Calculated properties

Q: What does HSE06 give for zirconium substituting for aluminum near the interface of amorphous ZrO2 on amorphous Al2O3 (distance to interface 1 = 0.8 Å, in a-Al2O3, O coordination number 5) (remark: one site in one model)?
A: The net spin moment (charge state -1) is 0.00 μB, the length of the Zr atom's shortest bond, to O (charge state -1) is 1.993 Å and the intrinsic atomic orbital (IAO) charge of the Zr atom (charge state -1) is 1.61 e.

Task: estimate the ωB97M-V//ωB97X-D3(BJ) result for the gas-phase oxidative addition Rh(EtCp) + CH3CH2I → Rh(C2H5)(EtCp)I (remark: this method missed its lab check on transition metals' reaction enthalpies).
Answer: reaction enthalpy at 298 K -256.4 kJ/mol, Gibbs energy of reaction at 100 °C and 1 bar -177.1 kJ/mol, Gibbs energy of reaction at 200 °C and 1 bar -155.5 kJ/mol, Gibbs energy of reaction at 300 °C and 1 bar -134.1 kJ/mol and Gibbs energy of reaction at 400 °C and 1 bar -112.8 kJ/mol

Task: estimate the transition-state theory on r²SCAN+rVV10 result for the reaction O-H* + (O)2InMe* → (O)3In* + CH4 (later ligand exchange; following O-H* + InMe3 → O-InMe2* + CH4 and then O-H* + O-InMe2* → (O)2InMe* + CH4; the grafted In is bonded to two O and one OH of the surface) on hydroxylated α-Al2O3(0001) with 15.3 bridging OH per nm² (computational cell spanning 1.37 nm^2) (remark: this method missed its lab check on barriers).
Answer: log10 of the rate constant of crossing the barrier in s⁻¹ (from the start of the path, 100 °C) -13.6, log10 of the rate constant of crossing the barrier in s⁻¹ (from the start of the path, 200 °C) -8.1, log10 of the rate constant of crossing the barrier in s⁻¹ (from the start of the path, 300 °C) -4.5 and log10 of the rate constant of crossing the barrier in s⁻¹ (from the start of the path, 400 °C) -1.9

Q: What does LC-ωPBE-D3(BJ)/SMD//B3LYP-D4 give for the cleavage of the Si–N bond of the silicon nitride cluster model Si(NHSiH3)(NH2)2-NH2 by HF in aqueous solution (with 3 extra explicit water molecules and 1 M etchant, via an associative route) (remark: this method missed its lab check; ωB97M-V's Si-N barriers are far below those from measured etch rates)?
A: The Gibbs energy barrier at 25 °C (largest rise from the reactants or any minimum reached first, even off the path) is 28.9 kJ/mol and the log10 of the Eyring rate per bond in s⁻¹ (25 °C, 1 mol/L of etchant) is 7.7.

Q: What does HSE06 on r²SCAN+rVV10 geometries give for a bilayer of ZrSSe (Se-Zr-S from the bottom) on ZrSSe (S-Zr-Se from the bottom) in AbC AcB stacking (stacking written from the bottom layer up, anion sites capitalized) (remark: not checked against measurements)?
A: The valence band maximum relative to the vacuum above (at Γ) is -6.360 eV, the share of the valence band maximum on layer 1 from the bottom is 72 %, the share of the valence band maximum on layer 2 from the bottom is 28 %, the conduction band minimum relative to the vacuum above (at M) is -4.958 eV, the share of the conduction band minimum on layer 1 from the bottom is 2 % and the share of the conduction band minimum on layer 2 from the bottom is 98 %.

Task: estimate the r²SCAN result for an O atom (bonded to 1 In and 2 Ga; 2.58 Å from the defect) at an O vacancy holding two H (charge +2; as one H on metal and a hydroxyl; the missing O was bonded to 3 Ga; nearest metals Ga at 1.9 Å, Ga at 2.0 Å, Ga at 2.4 Å, In at 3.3 Å and Ga at 3.3 Å) in amorphous In-Ga oxide (In:Ga = 1:1) (remark: such values missed their lab check; a learned potential made the glass).
Answer: quadrupole coupling C_Q of ¹⁷O 5.91 MHz and field-gradient asymmetry η 0.41

Q: What does transition-state theory on r²SCAN+rVV10 give for one CO2 molecule in hydrogenated amorphous silicon carbonitride (a-SiCN:H, 39 at.% H, Si36N22C28H54 cell) (at one cell's bottleneck, in a ring of 14 Si, 8 C and 6 N atoms, centred 1.98 Å from the nearest atom of the undisturbed glass, closest contact O to H 2.27 Å) (remark: not checked against measurements; the glass is a bond-switching model; for the intact gas, which may also react with the glass; uncertain by an order of magnitude or more; a real film may be far more permeable)?
A: The log10 of the permeability in mol/(m s Pa) (that cell's, dilute gas, 200 °C) is -17.7 and the log10 of the permeability in mol/(m s Pa) (that cell's, dilute gas, 400 °C) is -16.9.

Task: estimate the HSE06 result for Mg in an interstitial position (Mg_i) in Te-I (remark: an unsure finite-size correction; a lower state may be missing; spin-orbit coupling matters here, and is left out; this method missed its lab check).
Answer: transition level below conduction band (+2/0) 0.04 eV

Task: estimate the r²SCAN+rVV10 + spin-orbit coupling result for the adjacent Ga_B + H_ads pair in freestanding 1L h-BN (remark: the conduction band edge is a weakly bound state; such values missed their lab check).
Answer: transition level below conduction band (+1/0) 4.74 eV and transition level below conduction band (0/-1) 3.15 eV

Q: What does HSE06 give for an In atom occupying a Hf lattice site (InHf) in ferroelectric orthorhombic HfO2 (N↑ − N↓ equivalent to 1 μB at q = 0 and 0 μB at q = -1) (remark: the same atoms are lower as another defect; such values missed their lab check)?
A: The effective phonon energy (charge 0, along the 0/-1 configuration coordinate) is 25 meV, the relaxation energy (charge -1, from the geometry of charge 0) is 1.46 eV, the Huang Rhys factor (charge -1, from the geometry of charge 0) is 43, the effective phonon energy (charge -1, along the 0/-1 configuration coordinate) is 30 meV and the emission width at 0 K (electron capture at charge 0) is 0.60 eV.

Q: What does DD-RSH-CAM give for a Pt atom occupying an In lattice site (PtIn) in ordered In0.125Al0.875N (space group Cm) (ordered phase of the alloy)?
A: The highest stable charge is 3 e and the lowest stable charge is -3 e.

Task: estimate the PBEsol ΔSCF on r²SCAN+rVV10 geometries result for an O atom (bonded to C, and to Zn of the surface; O-C 1.17 Å, O-surface Zn 2.27 Å) of intact adsorbed Mo(CO)6 on hydroxylated (0001) surface of wurtzite ZnO with 5.6 bridging OH groups per nm² (adsorbate coverage of 0.92 per nm²) (remark: its lab check passed, but had no case like this; the slab has an unscreened polarization field; the slab's own field lowers the top's lines by roughly 0.2 eV against the substrate's; a bond of the surface opens).
Answer: core-level O 1s binding energy (from the vacuum level of the adsorbate-free surface, calibrated to one measured line) 536.14 eV and core-level O 1s binding-energy shift (relative to the substrate's own line) 2.62 eV

Q: What does a mean-field microkinetic model on optB88-vdW//rev-vdW-DF2 (worse than guessing on published processes) give for thermal ALD of W on W(110) from W(C6H6)2, then H2O2 (doses: 10 Pa for 2 s then 100 Pa for 10 s, with 5 s purges) (remark: this model missed its lab check; the model has no sink for the precursor's carbon, so any that stays limits growth; no sign that the precursor is stable; saturation is unsure, as dense layers rebuild the surface)?
A: The highest temperature of the ALD window (scanned from 50 to 400 °C) is 400 °C.

Task: estimate the r²SCAN result for an additional O atom in a-Zr41Si11N48 (in one cell, at the most stable site, with nearby atoms Si 1.71, Zr 2.24, Zr 2.27, Zr 2.29 Å away) (remark: a most stable site has a host atom moved to another place, and a lower one may have been missed; a learned potential made the glass).
Answer: Bader charge of O -1.56 e, rough partial volume of O 5.2 Å³ and largest displacement of a host atom (one of Zr) 1.53 Å

Q: What does r²SCAN+rVV10 give for the reaction O-H* + InMe3 → O-InMe2* + CH4 (first ligand exchange) on β-Si3N4(0001) with respective OH and NH surface densities of 6.0 and 6.0 nm⁻² (computational cell spanning 1.50 nm^2) (remark: not checked against measurements)?
A: The adsorption energy before reaction (negative if bound) is -0.81 eV, the reaction energy (from the separated reactants to the separated products) is -1.51 eV, the reaction energy (from the separated reactants to the separated products, at the best site found) is -1.56 eV, the reaction energy (from the separated reactants to the adsorbed products, before desorption) is -1.75 eV and the desorption energy of the gaseous product is 0.24 eV.

Q: What does rev-vdW-DF2 give for Ru(cymene)(tmm) adsorbed on Ru(0001) precovered with 7.5 NH per nm² (1.59 nm² cell, cymene: p-cymene, tmm: trimethylenemethane) (remark: the layer has a lower arrangement that the search missed)?
A: The longest Ru-C bond length within the adsorbate is 2.25 Å and the longest C-C bond length within the adsorbate is 1.54 Å.